Calculated properties

Task: estimate the LDA result for TaTlCsCl6 [P3m1] (-3% (0001) biaxial strain).
Answer: calculated band gap E_g 0.00 eV

Task: estimate the r2SCAN result for Pt2Co7Y3 [R-3m].
Answer: volume 15.5 A^3/atom

Q: What does N12 give for Co3GaAl2 [I4/mmm] (I4/mmm order with 56% unlike pairs)?
A: The 589 nm reflectivity is 49.50 %, the refractive index at 589 nm is 2.710, the optical extinction coefficient at a wavelength of 589 nm is 2.775, the refractive index at 193 nm is 2.582 and the optical extinction coefficient at a wavelength of 193 nm is 2.478.

Q: What does HSE06 give for NiLaO6Cl [P312] (remark: not the ground state)?
A: The volume is 11.8 A^3/atom.